Simulation summary

- HfTiAsP (P-6m2): HSE06 hybrid DFT theoretical band-gap energy 0.00 eV
- MnFe (Cmmm, No. 65): r2SCAN meta-GGA (remark: doubtful: it relaxed to a cell whose proportions differ from the given one's by over 8%) density of electronic states g(E) within roughly 0.2 eV on either side of the Fermi level 0.665 states/eV per atom, spin polarization near the Fermi level -10.55 %, maximum atom-resolved spin moment 3.535 Bohr magnetons
- EuAg$_{3}$Ga (I4mm, No. 107): DFT (PBEsol) crystal density 8.779 g/cc, ⟨d$_{NN}$⟩ 2.702 Å, a-axis lattice constant 4.157 Å, c lattice constant 11.94 Å, average Eu-site bond length (18 nearest neighbors) 3.502 Å
- TiSiC$_{2}$ (R3m, No. 160): PET-OMat-S (machine-learned potential) volume per atom 11.9 A^3/atom
- BaSrLaRuO6 (R3): DFT (PBEsol) (remark: not the ground state) minimum optical phonon frequency ω$_{min}$ at the Γ point (imaginary modes negative) 85.84 cm^-1
- Ti$_{5}$Te (Cmmm, No. 65), pressure: 16 GPa: SG4 density of electronic states g(E) within roughly 0.2 eV on either side of the Fermi level 1.300 states/eV per atom
- MgGeS$_{2}$ (R$\bar{3}$m, No. 166): DFT (PBEsol) theoretical minimum vertical band gap 1.234 eV
- Ir$_{3}$RhIn$_{4}$ (Im$\bar{3}$m, No. 229): TM (remark: doubtful: the cell and its end members may not have kept one structure) RhIn–IrIn mixing energy (Pm$\bar{3}$m endmembers as reference) -3.231 meV per atom
- CdSiP$_{2}$ (I$\bar{4}$2d, No. 122), (100) biaxial strain, ε = +1%: r2SCAN meta-GGA volume per atom 21.5 A^3/atom
- Cd$_{6}$Se$_{3}$TeS$_{2}$ (P31m, No. 157): HISS polycrystalline P-wave velocity 3.822 km s⁻¹, polycrystalline shear wave velocity 1.815 km s⁻¹, Θ$_{D}$ (elastic) 199.7 K
- Co$_{2}$Ni$_{3}$Ag (P4/mmm, No. 123), (001) biaxial strain, ε = -0.75%: PBEsol+DMFT long-time d-shell moment in the paramagnet (maximum over sites) 1.263 Bohr magnetons, largest instantaneous d-shell moment m$_{inst}$ 1.743 Bohr magnetons, quasiparticle mass renormalization 2.997
- LaOs$_{2}$Si$_{2}$ (I4/mmm, No. 139): HISS density of electronic states g(E) within roughly 0.2 eV on either side of the Fermi level 0.309 states/eV per atom
- LiSrP (P6$_{3}$/mmc, No. 194): DFT (PBEsol) volume per atom 21.5 A^3/atom
- CaCuGaAl2 (I4mm): WC volume per atom 18.4 A^3/atom
- YScCuAg (F$\bar{4}$3m, No. 216): vdW-DF3-opt1 (remark: without LO-TO splitting) highest Γ-point phonon frequency 189 cm^-1
- two-layer pseudowollastonite (CaSiO$_{3}$) (C2/c, No. 15), uniaxial [001] strain of +2.4%: r2SCAN meta-GGA minimum optical phonon frequency ω$_{min}$ at the Γ point (imaginary modes negative) 80.14 cm^-1, relative permittivity ε$_{r}$ (electronic contribution, averaged over directions) 2.718, mean long-wavelength refractive index 1.649; vs expt.: unstrained CaSiO3 (α, pseudowollastonite, C2/c): refractive index = 1.615